crystal; symmetry; method; shear modulus (Hill average) [GPa]; Young's modulus (Hill average) [GPa]; elastic constant C11 [GPa]; elastic constant C12 [GPa]; elastic constant C13 [GPa]; elastic constant C33 [GPa]
rhombohedral LiBiPb2O6; R3, no. 146; MACE-MPA-0 (machine-learned potential); 37.63; 96.71; 136.4; 62.49; 41.88; 116.0